Computed values

monoclinic BiSbAs2Se2 in C2/m, No. 12 / r2SCAN+D3(BJ) (remark: doubtful: the cell and its end members may not have kept one structure) / energy of mixing from BiAsSe and SbAsSe in the C2/m structure 1.668 meV/atom
orthorhombic BaMgAuSiGe in C2221, No. 20 / LDA / calculated band gap 0.00 eV
tetragonal Sc2NiIn in P4/mmm, No. 123, neutral V_In defect, 32 atoms per supercell / HSEsol / density of states within about 0.4 eV of the Fermi level 0.442 states/eV per atom
Mn5Si3-type Zr5Si3 in P63/mcm, Bi substituting for Zr (8-fold site), 10% Bi / PBEsol / density of states within about 0.4 eV of the Fermi level 0.656 states/eV per atom
cubic V3Ru in Fm-3m, No. 225 / r2SCAN / formation energy -0.33 eV per atom
monoclinic LaSeO3F in P21/m, No. 11 / HSE06 / lattice constant a 4.695 Å / lattice constant b 7.396 Å / lattice constant c 6.825 Å / density 4.020 g/cm³ / mean distance to the nearest neighbour 1.903 Å / β of the conventional cell 96.72 °
2H-NbSe2 in P63/mmc, Br substituting for Se, 1 in 16 / TM (remark: doubtful: it includes the strain energy of another functional's geometry) / substitution energy -0.70 eV
monoclinic In2Ga3N3As2 in Cm, No. 8 / vdW-DF2 (remark: doubtful: it includes the strain energy of another functional's geometry) / formation energy 0.08 eV per atom
trirutile-type Li2TiF6 / HSE06 / lattice constant a 4.652 Å / lattice constant c 8.946 Å [observed: a = 4.63 Å (trirutile)]
tetragonal Fe2PtNiN in P4/mmm, No. 123, Co_Fe defect, sublattice concentration 1/12 / r2SCAN / lattice constant a 3.848 Å / lattice constant c 3.792 Å / mean distance from the doped site to its 2 nearest neighbours 1.895 Å / change in volume per atom -0.255 %
monoclinic AgInSeTe in Cc, No. 9, (010) face, 4.4-Å-thick slab / PET-MAD-S 1.6 (machine-learned potential) / surface energy 0.26 J/m²
Zr3Fe2Cu in P4/mmm / r2SCAN / lattice constant a 3.154 Å / lattice constant c 9.795 Å / density 7.653 g/cm³ / mean distance to the nearest neighbour 2.750 Å / mean distance from Zr to its 13 nearest neighbours 2.916 Å
tetragonal RbMgAgTe2 in I-4m2, No. 119 / SOGGA / bulk modulus 24 GPa
trigonal Sc3PdCu8 in P3m1, No. 156, neutral Pd_Cu defect (site 3 of 4), 36-atom supercell, elemental reference states / r2SCAN / formation energy -0.79 eV
Pb2SeTe in Pmn21 / SevenNet-l3i5 (machine-learned potential) / formation energy -0.48 eV per atom
monoclinic YSc4AlN6 in C2/m, No. 12, (100) face, 9.5-Å-thick slab / HSE06 / electron affinity 2.16 eV